RbLuZnS3 (Cmcm) was studied in r2SCAN+rVV10 shifted to the HSE06 gap, where its onset of direct absorption at 1 per μm equals 3.83 eV, its calculated onset above band gap equals 0.14 eV, its onset of direct absorption at 10 per μm equals 4.49 eV, its direct absorption at 589 nm equals 0.00 per μm and its efficiency of an ideal solar cell 0.5 μm thick by direct absorption equals 0.2 %.